Simulation summary

scalar-relativistic PBE0 run on neutral C atom interacting with a neutral K atom in vacuum, lowest electronic state found, relative to the separate atoms (remark: not checked against measurements) finished: interaction energy ΔE_int at 0.8 Å = 72.71 eV, interaction energy ΔE_int at 0.9 Å = 43.20 eV, interaction energy ΔE_int at 1 Å = 26.12 eV, interaction energy ΔE_int at 1.1 Å = 16.25 eV, interaction energy ΔE_int at 1.2 Å = 10.46 eV, interaction energy ΔE_int at 1.3 Å = 6.968 eV
scalar-relativistic MP2 run on neutral Na atom interacting with a neutral As atom in vacuum, lowest electronic state found, relative to the separate atoms (remark: not checked against measurements) finished: interaction energy ΔE_int at 0.5 Å = 734.8 eV, interaction energy ΔE_int at 0.6 Å = 433.8 eV, interaction energy ΔE_int at 0.7 Å = 259.0 eV, interaction energy ΔE_int at 0.8 Å = 153.7 eV, interaction energy ΔE_int at 0.9 Å = 93.25 eV, interaction energy ΔE_int at 1 Å = 58.60 eV
scalar-relativistic CCSD(T) run on neutral N atom interacting with a neutral Fe atom in vacuum, lowest electronic state found, relative to the separate atoms (remark: not checked against measurements) finished: interaction energy ΔE_int at 0.9 Å = 29.02 eV, interaction energy ΔE_int at 1 Å = 15.14 eV, interaction energy ΔE_int at 1.1 Å = 7.066 eV, interaction energy ΔE_int at 1.2 Å = 2.413 eV, interaction energy ΔE_int at 1.3 Å = -0.022 eV, interaction energy ΔE_int at 1.4 Å = -1.198 eV
scalar-relativistic CCSD(T) run on an isolated pair of neutral Si and Rb atoms, lowest electronic state found, relative to the separate atoms (remark: not checked against measurements) finished: interaction energy ΔE_int at 2.2 Å = 1.536 eV, interaction energy ΔE_int at 2.4 Å = 0.124 eV, interaction energy ΔE_int at 2.6 Å = -0.735 eV
scalar-relativistic r2SCAN run on an isolated pair of neutral Tc and Lu atoms, lowest electronic state found, relative to the separate atoms (remark: not checked against measurements) finished: interaction energy ΔE_int at 0.8 Å = 587.6 eV, interaction energy ΔE_int at 0.9 Å = 344.4 eV, interaction energy ΔE_int at 1 Å = 203.5 eV
scalar-relativistic r2SCAN run on neutral B atom interacting with a neutral I atom in vacuum, lowest electronic state found, relative to the separate atoms (remark: not checked against measurements) finished: interaction energy ΔE_int at 0.2 Å = 5127.8 eV, interaction energy ΔE_int at 0.25 Å = 3207.5 eV, interaction energy ΔE_int at 0.3 Å = 2115.0 eV, interaction energy ΔE_int at 0.35 Å = 1469.3 eV, interaction energy ΔE_int at 0.4 Å = 1066.0 eV, interaction energy ΔE_int at 0.45 Å = 794.5 eV
scalar-relativistic r2SCAN run on neutral Ne atom interacting with a neutral Fe atom in vacuum, lowest electronic state found, relative to the separate atoms (remark: not checked against measurements) finished: interaction energy ΔE_int at 1 Å = 43.65 eV, interaction energy ΔE_int at 1.1 Å = 27.46 eV, interaction energy ΔE_int at 1.2 Å = 17.28 eV, interaction energy ΔE_int at 1.3 Å = 10.79 eV, interaction energy ΔE_int at 1.4 Å = 6.616 eV, interaction energy ΔE_int at 1.5 Å = 4.090 eV
scalar-relativistic LDA run on neutral Kr atom interacting with a neutral W atom in vacuum, lowest electronic state found, relative to the separate atoms (remark: not checked against measurements; lacks spin-orbit coupling, which matters here) finished: interaction energy ΔE_int at 1.1 Å = 139.9 eV, interaction energy ΔE_int at 1.2 Å = 91.13 eV, interaction energy ΔE_int at 1.3 Å = 60.32 eV, interaction energy ΔE_int at 1.4 Å = 40.24 eV, interaction energy ΔE_int at 1.5 Å = 26.41 eV, interaction energy ΔE_int at 1.6 Å = 17.24 eV
scalar-relativistic r2SCAN run on neutral V atom interacting with a neutral Au atom in vacuum, lowest electronic state found, relative to the separate atoms (remark: not checked against measurements; r2SCAN's free V atom has a configuration that isn't the lowest in CCSD(T)) finished: interaction energy ΔE_int at 1.6 Å = 8.660 eV, interaction energy ΔE_int at 1.8 Å = 1.793 eV, interaction energy ΔE_int at 2 Å = -1.197 eV, interaction energy ΔE_int at 2.2 Å = -2.433 eV
scalar-relativistic Hartree-Fock run on neutral Br atom interacting with a neutral Os atom in vacuum, lowest electronic state found, relative to the separate atoms (remark: not checked against measurements; lacks spin-orbit coupling, which matters here) finished: interaction energy ΔE_int at 1.1 Å = 138.9 eV, interaction energy ΔE_int at 1.2 Å = 89.07 eV, interaction energy ΔE_int at 1.3 Å = 57.31 eV, interaction energy ΔE_int at 1.4 Å = 36.84 eV, interaction energy ΔE_int at 1.5 Å = 23.21 eV, interaction energy ΔE_int at 1.6 Å = 14.26 eV
scalar-relativistic PBE0 run on an isolated pair of neutral Co and La atoms, lowest electronic state found, relative to the separate atoms (remark: not checked against measurements) finished: interaction energy ΔE_int at 0.3 Å = 9200.7 eV, interaction energy ΔE_int at 0.35 Å = 6165.4 eV, interaction energy ΔE_int at 0.4 Å = 4314.6 eV, interaction energy ΔE_int at 0.45 Å = 3036.8 eV, interaction energy ΔE_int at 0.5 Å = 2160.0 eV, interaction energy ΔE_int at 0.6 Å = 1171.2 eV
scalar-relativistic LDA run on neutral P atom interacting with a neutral Cu atom in vacuum, lowest electronic state found, relative to the separate atoms (remark: not checked against measurements) finished: interaction energy ΔE_int at 0.5 Å = 832.5 eV, interaction energy ΔE_int at 0.6 Å = 481.1 eV, interaction energy ΔE_int at 0.7 Å = 271.5 eV, interaction energy ΔE_int at 0.8 Å = 153.6 eV, interaction energy ΔE_int at 0.9 Å = 89.79 eV, interaction energy ΔE_int at 1 Å = 54.28 eV
scalar-relativistic MP2 run on neutral Cl atom interacting with a neutral Au atom in vacuum, lowest electronic state found, relative to the separate atoms (remark: not checked against measurements; less sure, as one determinant describes the pair poorly) finished: interaction energy ΔE_int at 0.7 Å = 624.6 eV
scalar-relativistic r2SCAN run on neutral K atom interacting with a neutral Co atom in vacuum, lowest electronic state found, relative to the separate atoms (remark: not checked against measurements) finished: interaction energy ΔE_int at 0.2 Å = 9680.5 eV, interaction energy ΔE_int at 0.25 Å = 6023.5 eV, interaction energy ΔE_int at 0.3 Å = 3886.3 eV, interaction energy ΔE_int at 0.35 Å = 2600.7 eV, interaction energy ΔE_int at 0.4 Å = 1813.0 eV, interaction energy ΔE_int at 0.45 Å = 1314.6 eV
scalar-relativistic r2SCAN run on neutral Ba atom interacting with a neutral Hg atom in vacuum, lowest electronic state found, relative to the separate atoms (remark: not checked against measurements) finished: interaction energy ΔE_int at 0.4 Å = 9312.6 eV, interaction energy ΔE_int at 0.45 Å = 6532.5 eV, interaction energy ΔE_int at 0.5 Å = 4740.2 eV, interaction energy ΔE_int at 0.6 Å = 2639.4 eV, interaction energy ΔE_int at 0.7 Å = 1528.2 eV, interaction energy ΔE_int at 0.8 Å = 931.8 eV
scalar-relativistic ωB97M-V run on neutral N atom interacting with a neutral Ta atom in vacuum, lowest electronic state found, relative to the separate atoms (remark: not checked against measurements; lacks spin-orbit coupling, which matters here) finished: interaction energy ΔE_int at 0.8 Å = 132.7 eV, interaction energy ΔE_int at 0.9 Å = 74.42 eV, interaction energy ΔE_int at 1 Å = 40.56 eV, interaction energy ΔE_int at 1.1 Å = 20.75 eV, interaction energy ΔE_int at 1.2 Å = 8.780 eV, interaction energy ΔE_int at 1.3 Å = 1.422 eV
scalar-relativistic ωB97M-V run on neutral Br atom interacting with a neutral Te atom in vacuum, lowest electronic state found, relative to the separate atoms (remark: not checked against measurements) finished: interaction energy ΔE_int at 2.2 Å = -1.685 eV, interaction energy ΔE_int at 2.4 Å = -2.329 eV
scalar-relativistic CCSD(T) run on an isolated pair of neutral N and Zn atoms, lowest electronic state found, relative to the separate atoms (remark: not checked against measurements) finished: interaction energy ΔE_int at 0.4 Å = 842.4 eV, interaction energy ΔE_int at 0.45 Å = 588.7 eV, interaction energy ΔE_int at 0.5 Å = 418.4 eV, interaction energy ΔE_int at 0.6 Å = 224.2 eV, interaction energy ΔE_int at 0.7 Å = 129.0 eV, interaction energy ΔE_int at 0.8 Å = 77.92 eV
scalar-relativistic Hartree-Fock run on neutral Ar atom interacting with a neutral Cr atom in vacuum, lowest electronic state found, relative to the separate atoms (remark: not checked against measurements) finished: interaction energy ΔE_int at 1.1 Å = 56.80 eV, interaction energy ΔE_int at 1.2 Å = 40.06 eV, interaction energy ΔE_int at 1.3 Å = 28.62 eV, interaction energy ΔE_int at 1.4 Å = 20.34 eV, interaction energy ΔE_int at 1.5 Å = 14.27 eV, interaction energy ΔE_int at 1.6 Å = 9.911 eV
scalar-relativistic CCSD(T) run on an isolated pair of neutral Sc and Zn atoms, lowest electronic state found, relative to the separate atoms (remark: not checked against measurements) finished: interaction energy ΔE_int at 1.8 Å = 4.870 eV, interaction energy ΔE_int at 2 Å = 2.621 eV, interaction energy ΔE_int at 2.2 Å = 1.500 eV, interaction energy ΔE_int at 2.4 Å = 0.777 eV, interaction energy ΔE_int at 2.6 Å = 0.352 eV
scalar-relativistic PBE0 run on neutral He atom interacting with a neutral Ir atom in vacuum, lowest electronic state found, relative to the separate atoms (remark: not checked against measurements; lacks spin-orbit coupling, which matters here) finished: interaction energy ΔE_int at 1.2 Å = 5.363 eV, interaction energy ΔE_int at 1.3 Å = 3.088 eV, interaction energy ΔE_int at 1.4 Å = 1.872 eV, interaction energy ΔE_int at 1.5 Å = 1.276 eV, interaction energy ΔE_int at 1.6 Å = 1.023 eV, interaction energy ΔE_int at 1.8 Å = 0.590 eV
scalar-relativistic ωB97M-V run on neutral P atom interacting with a neutral Xe atom in vacuum, lowest electronic state found, relative to the separate atoms (remark: not checked against measurements) finished: interaction energy ΔE_int at 2 Å = 3.895 eV, interaction energy ΔE_int at 2.2 Å = 2.138 eV, interaction energy ΔE_int at 2.4 Å = 1.446 eV, interaction energy ΔE_int at 2.6 Å = 1.231 eV, interaction energy ΔE_int at 2.8 Å = 0.712 eV, interaction energy ΔE_int at 3 Å = 0.377 eV
scalar-relativistic LDA run on free pair of neutral thallium atoms, lowest electronic state found, relative to the separate atoms (remark: not checked against measurements) finished: interaction energy ΔE_int at 1 Å = 410.8 eV, interaction energy ΔE_int at 1.1 Å = 264.4 eV
scalar-relativistic r2SCAN run on neutral Ti atom interacting with a neutral Lu atom in vacuum, lowest electronic state found, relative to the separate atoms (remark: not checked against measurements; r2SCAN's free Ti atom has a configuration that isn't the lowest in CCSD(T)) finished: interaction energy ΔE_int at 1 Å = 126.9 eV, interaction energy ΔE_int at 1.1 Å = 78.73 eV, interaction energy ΔE_int at 1.2 Å = 49.57 eV, interaction energy ΔE_int at 1.3 Å = 31.32 eV, interaction energy ΔE_int at 1.4 Å = 19.44 eV, interaction energy ΔE_int at 1.5 Å = 11.89 eV
scalar-relativistic LDA run on neutral Mo atom interacting with a neutral Cs atom in vacuum, lowest electronic state found, relative to the separate atoms (remark: not checked against measurements) finished: interaction energy ΔE_int at 0.8 Å = 645.4 eV, interaction energy ΔE_int at 0.9 Å = 411.6 eV, interaction energy ΔE_int at 1 Å = 270.5 eV, interaction energy ΔE_int at 1.1 Å = 179.6 eV, interaction energy ΔE_int at 1.2 Å = 119.9 eV, interaction energy ΔE_int at 1.3 Å = 80.74 eV
scalar-relativistic CCSD(T) run on an isolated pair of neutral Sr and Cd atoms, lowest electronic state found, relative to the separate atoms (remark: not checked against measurements; less sure, as one determinant describes the pair poorly) finished: interaction energy ΔE_int at 1.6 Å = 22.77 eV
scalar-relativistic Hartree-Fock run on an isolated pair of neutral Ne and Pt atoms, lowest electronic state found, relative to the separate atoms (remark: not checked against measurements; lacks spin-orbit coupling, which matters here) finished: interaction energy ΔE_int at 2.6 Å = 0.239 eV, interaction energy ΔE_int at 2.8 Å = 0.143 eV
scalar-relativistic r2SCAN run on an isolated pair of neutral N and Se atoms, lowest electronic state found, relative to the separate atoms (remark: not checked against measurements) finished: interaction energy ΔE_int at 0.9 Å = 62.31 eV, interaction energy ΔE_int at 1 Å = 34.42 eV, interaction energy ΔE_int at 1.1 Å = 17.38 eV, interaction energy ΔE_int at 1.2 Å = 7.271 eV, interaction energy ΔE_int at 1.3 Å = 1.482 eV, interaction energy ΔE_int at 1.4 Å = -1.654 eV
scalar-relativistic MP2 run on neutral S atom interacting with a neutral Ca atom in vacuum, lowest electronic state found, relative to the separate atoms (remark: not checked against measurements) finished: interaction energy ΔE_int at 1 Å = 81.33 eV, interaction energy ΔE_int at 1.1 Å = 51.93 eV, interaction energy ΔE_int at 1.2 Å = 34.10 eV, interaction energy ΔE_int at 1.4 Å = 15.98 eV, interaction energy ΔE_int at 1.5 Å = 10.23 eV, interaction energy ΔE_int at 1.6 Å = 5.806 eV
scalar-relativistic ωB97M-V run on neutral Ne atom interacting with a neutral Al atom in vacuum, lowest electronic state found, relative to the separate atoms (remark: not checked against measurements; the basis may hold a barely bound electron too tightly) finished: interaction energy ΔE_int at 0.125 Å = 6874.6 eV
scalar-relativistic r2SCAN run on neutral Mg atom interacting with a neutral Ta atom in vacuum, lowest electronic state found, relative to the separate atoms (remark: not checked against measurements) finished: interaction energy ΔE_int at 0.6 Å = 690.8 eV, interaction energy ΔE_int at 0.7 Å = 399.9 eV, interaction energy ΔE_int at 0.8 Å = 247.8 eV
scalar-relativistic r2SCAN run on neutral Ti atom interacting with a neutral Cu atom in vacuum, lowest electronic state found, relative to the separate atoms (remark: not checked against measurements) finished: interaction energy ΔE_int at 0.5 Å = 1114.2 eV, interaction energy ΔE_int at 0.6 Å = 575.0 eV, interaction energy ΔE_int at 0.7 Å = 319.5 eV